DFT results

| crystal | symmetry | case | theory | remark | result |
|---|---|---|---|---|---|
| PtGe2 | Cmce | on the lattice of NiGe2 | DFT (PBEsol) | - | electronic DOS in a window of about ±0.4 eV centered on the Fermi energy 0.279 states/eV per atom |
| Ge2Ga2Te5 | P-3m1 | - | DFT (r2SCAN) | doubtful: it includes the strain energy of another functional's geometry | heat of formation -0.13 eV per atom |